First-principles data

## lone titanium atom on a free-standing one-layer 1T-PtSe$_{2}$ membrane with one missing Se atom in the top face, at its adsorption site for approach from above, sheet supercell of 47 atoms
r2SCAN+rVV10 results
E$_{HOMO}$ vs. vacuum level on the side with the atom: -5.56 eV
E$_{LUMO}$ vs. vacuum level on the side with the atom: -4.30 eV